Calculated properties

| Compound | Case | Theory | Mean length of its Si-Ge bonds to the surface before the kick [Å] | r(O–Si) of the bond to the substrate prior to the kick [Å] | Initial Si-O bond length within the group [Å] | Σq_Bader of the group before the kick [e] |
|---|---|---|---|---|---|---|
| Si0.5Ge0.5(100) (2×1), H-capped on every dimer atom, with 3.3 nm⁻² of extra O added | recoil ejection of SiO from the surface, kick along the outward normal to the entire SiO group with the ligands it shares with neighbours, 3 Si–Ge and 1 O–Si surface bonds, Si 3.54 Å beneath the top atom, cell area 1.22 nm², 0 K | r²SCAN | 2.37 | 1.62 | 1.64 | -0.43 |